DFT results

Crystal, Symmetry, Case, Method, Remark, Result, measured
HfZrTi2Si8, Cm, -, r2SCAN+SOC, -, density of states within about 0.4 eV of the Fermi level 0.256 states/eV per atom, -
ordered Si₀.₅Sn₀.₅, "R3m, rhombohedral", "Bi-for-Sn substitution (site 4 of 5), 5% Bi substitution", DFT (r2SCAN), doubtful, density of states within about 0.4 eV of the Fermi level 0.135 states/eV per atom, -
ZrTiS2Se2, Pm, -, DFT (LDA), -, density of states within about 0.4 eV of the Fermi level 0.189 states/eV per atom, -
Pt₃Se₄Te₂, "P3̄m1, trigonal", -, PBE+D3(BJ), -, density of states within about 0.4 eV of the Fermi level 0.317 states/eV per atom, -
TaSn₂S₅Te, -, freestanding sheet, DFT (PBEsol), -, density of states within about 0.4 eV of the Fermi level 0.233 states/eV per atom, -
ordered InSb₀.₇₅As₀.₂₅, "P3m1, trigonal", -, DFT (PBEsol), -, density of states within about 0.4 eV of the Fermi level 0.054 states/eV per atom, -
NbWMo₂S₈, "Cm, monoclinic", -, PBE+D3(BJ), doubtful, density of states within about 0.4 eV of the Fermi level 0.239 states/eV per atom, -
InAl₂N₂P, "P3m1, trigonal", "neutral P monovacancy, 24-atom supercell", DFT (PBEsol), -, density of states within about 0.4 eV of the Fermi level 0.127 states/eV per atom, -
Co₂NiAg, "P3m1, trigonal", "Cu-for-Ni substitution (site 2 of 2), 12.5% Cu substitution", DFT (PBEsol), -, density of states within about 0.4 eV of the Fermi level 1.052 states/eV per atom; spin polarisation near the Fermi level -69.49 %; net spin moment of the cell 31.6 μB; largest spin moment on one atom 1.742 μB, -
Si₆Ge₅Sn, "P3m1, trigonal", "B-for-Si substitution (site 3 of 6), substituted fraction x = 1/18", DFT (PBE), -, density of states within about 0.4 eV of the Fermi level 0.075 states/eV per atom, -
Ni3In2Sb2, Cm, -, DFT (r2SCAN), -, density of states within about 0.4 eV of the Fermi level 0.442 states/eV per atom, -
ordered Hf₀.₆Zr₀.₄C, "R3̄m, rhombohedral", -, DFT (PBE), -, density of states within about 0.4 eV of the Fermi level 0.153 states/eV per atom, -
L11 CoPt, "R3̄m, rhombohedral", -, DFT (PBEsol), -, density of states within about 0.4 eV of the Fermi level 1.130 states/eV per atom; spin polarisation near the Fermi level -61.36 %; largest spin moment on one atom 1.860 μB, "CoPt (CuAuI type, P4/mmm): ordered moment = 1.6 μB (for Co, atomically ordered)"
Ta2Pt2SSe7, Pm, -, MS2, -, density of states within about 0.4 eV of the Fermi level 0.341 states/eV per atom, -
Pd₆GeSi₂, "P3, trigonal", "Al-for-Si substitution (site 1 of 2), substituted fraction x = 1/6", DFT (PBE), -, density of states within about 0.4 eV of the Fermi level 0.263 states/eV per atom, -
simple cubic Ge, "Pm3̄m, cubic", -, DFT (r2SCAN), -, density of states within about 0.4 eV of the Fermi level 0.475 states/eV per atom, -
BiInAsSb, "R3m, rhombohedral", "neutral As antisite on the In site, 28-atom supercell", DFT (r2SCAN), -, density of states within about 0.4 eV of the Fermi level 0.500 states/eV per atom, -
TaMoS₄, "P6̄m2, hexagonal", "Sb-for-Ta substitution, 14.3% Sb substitution", PBE+D3(BJ), -, density of states within about 0.4 eV of the Fermi level 0.224 states/eV per atom, -
NiAs-type CrTe, "P6₃/mmc, hexagonal", -, DFT (PBE), -, density of states within about 0.4 eV of the Fermi level 0.583 states/eV per atom; spin polarisation near the Fermi level 48.03 %; largest spin moment on one atom 3.361 μB, "ordered moment = 2.45 μB (NiAs type, for Cr)"
Hf₂Nb₂C₂PN, "I4/mmm, tetragonal", -, DFT (PBE), -, density of states within about 0.4 eV of the Fermi level 0.408 states/eV per atom, -
TaZrCu, "I4mm, tetragonal", "neutral Ta antisite on the Zr site, 27-atom supercell", DFT (r2SCAN), -, density of states within about 0.4 eV of the Fermi level 0.863 states/eV per atom, -
Ga3AlIn2Sb6, Cm, -, DFT (r2SCAN), "doubtful: the cells may differ in a second way, such as a distortion that only some of them made, so their differences needn't come from the stated change", density of states within about 0.4 eV of the Fermi level 0.378 states/eV per atom, -
MgAl₃, "Cmmm, orthorhombic", -, DFT (PBEsol), -, density of states within about 0.4 eV of the Fermi level 0.355 states/eV per atom, -
TiRuO₄, "P4̄2₁m, tetragonal", -, AM05, -, density of states within about 0.4 eV of the Fermi level 0.518 states/eV per atom, -
PdPtSn₈, "C222, orthorhombic", -, DFT (r2SCAN), -, density of states within about 0.4 eV of the Fermi level 0.354 states/eV per atom; highest zone-centre vibration of the computed cell 155.5 cm⁻¹; energy of mixing from PtSn4 and PdSn4 in the Ccce structure 2.58 meV/atom, -
NaAg2, Fd-3m, "neutral Na vacancy, 24-atom cell", LAK, -, density of states within about 0.4 eV of the Fermi level 0.268 states/eV per atom, -
CoWP, "Pnma, orthorhombic", -, DFT (PBEsol), -, density of states within about 0.4 eV of the Fermi level 0.618 states/eV per atom, -
AgSe, "F4̄3m, cubic", "Cd-for-Ag substitution, substituted fraction x = 1/16", DFT (PBE), -, density of states within about 0.4 eV of the Fermi level 0.829 states/eV per atom, -
Heusler MnCo2Si, Fm-3m, "Fe substituting for Co, 25% Fe", DFT (PBE), -, density of states within about 0.4 eV of the Fermi level 0.469 states/eV per atom; spin polarisation near the Fermi level 80.24 %; net spin moment of the cell 9 μB; largest spin moment on one atom 2.637 μB, -
Ni₃Al₅, "C2/m, monoclinic", "Cd-for-Al substitution (next to 7 Al and 5 Ni), substituted fraction x = 1/20", DFT (PBE), -, density of states within about 0.4 eV of the Fermi level 0.414 states/eV per atom, -
4H-Ag, P63/mmc, "Pt substituting for Ag (site 2 of 2), 2.78% Pt", DFT (PBE), -, density of states within about 0.4 eV of the Fermi level 0.273 states/eV per atom, -
BeGa₂Ti₃, "P3̄m1, trigonal", -, DFT (PBE), -, density of states within about 0.4 eV of the Fermi level 0.941 states/eV per atom, -